At the PBEsol level, a neutral germanium vacancy defect in Li₄GeO₄ (Cmcm) (36-atom host supercell) shows a total spin moment ms of the cell of 4 μ_B and a largest on-site spin moment of 0.748 μ_B.
At the PBE level, substitutional phosphorus on the oxygen site (next to 2 Hf and 1 Ti) in TiZrHf₂O₈ (P-4m2) (1 out of 16) (remark: doubtful: the moment doesn't fit the electron count, so bands are partly filled on this k-mesh) shows a total spin moment ms of the cell of 0.875 μ_B and a largest on-site spin moment of 0.212 μ_B.
According to PW91, substitutional gallium on the zinc site in ZnHgSeTe (R3m) (1 out of 7) (remark: doubtful: the moment doesn't fit the electron count, so bands are partly filled on this k-mesh) has a total spin moment ms of the cell of 0.772 μ_B and a largest on-site spin moment of 0.177 μ_B.
According to PBEsol, Cd substituting for Ga in Ga2Al2GeO8 (C2/m) (1 in 4) (remark: doubtful: a missing or small moment may come from starting with too little spin, or none) has a total spin moment ms of the cell of 0.000 μ_B and a largest on-site spin moment of 0.000 μ_B.
At the PBE level, substitutional silver on the silicon site (site 2 of 2) in ordered Ge₀.₂₅Si₀.₇₅O₂ (C2) (1 out of 6) shows a total spin moment ms of the cell of 1 μ_B and a largest on-site spin moment of 0.166 μ_B.
At the optB88-vdW level, a neutral boron vacancy defect in a sheet of BN (supercell of 32 atoms at an in-plane biaxial strain of +1.6%) shows a total spin moment ms of the cell of 3 μ_B and a largest on-site spin moment of 0.726 μ_B.
According to AM05, a neutral Te vacancy (site 1 of 2) in Pb5SeTe4 (I4/mmm) (30-atom cell) (remark: doubtful) has a total spin moment ms of the cell of 0.191 μ_B and a largest on-site spin moment of 0.051 μ_B.
At the PBE level, substitutional molybdenum on the tantalum site in Ta₂Ba₄O₉ (P6₃/m) (1 out of 4) shows a total spin moment ms of the cell of 1 μ_B and a largest on-site spin moment of 0.865 μ_B.
According to LDA, a neutral boron interstitial defect in MnCsSb (P4/nmm) (24-atom host supercell) (remark: doubtful) has a total spin moment ms of the cell of 0.005 μ_B and a largest on-site spin moment of 4.230 μ_B.
At the HSE06 level, substitutional cadmium on the indium site in Al₃InAsSb₃ (R3m) (1 out of 4) (remark: doubtful) shows a total spin moment ms of the cell of 0.000 μ_B and a largest on-site spin moment of 0.000 μ_B.
According to AM05, a neutral indium vacancy defect in ordered Sc₀.₇₅In₀.₂₅N (Pm-3m) (32-atom host supercell) (remark: doubtful) has a total spin moment ms of the cell of 0.288 μ_B and a largest on-site spin moment of 0.015 μ_B.
At the PBE level, a neutral lithium self-interstitial in NbTaLi₂O₆ (R3) (40-atom host supercell) (remark: doubtful) shows a total spin moment ms of the cell of 0.241 μ_B and a largest on-site spin moment of 0.033 μ_B.
According to PBEsol, substitutional indium on the titanium site in TiSi₂O₆ (C222) (1 out of 4) has a total spin moment ms of the cell of 1 μ_B and a largest on-site spin moment of 0.147 μ_B.
According to r2SCAN, substitutional cadmium on the gallium site in rhombohedral GaF₃ (1 out of 8) has a total spin moment ms of the cell of 1 μ_B and a largest on-site spin moment of 0.196 μ_B.
At the PBEsol level, a neutral scandium vacancy defect (site 2 of 2) in GeSc₄Te₇ (P-3m1) (36-atom host supercell) (remark: doubtful: the moment doesn't fit the electron count, so bands are partly filled on this k-mesh) shows a total spin moment ms of the cell of 0.751 μ_B and a largest on-site spin moment of 0.117 μ_B.
According to PBE, substitutional arsenic on the tellurium site (next to 3 Bi and 3 Sn) in a sheet of BiSnSbTe₄ (1 out of 16) (remark: doubtful: the moment doesn't fit the electron count, so bands are partly filled on this k-mesh) has a total spin moment ms of the cell of 0.804 μ_B and a largest on-site spin moment of 0.077 μ_B.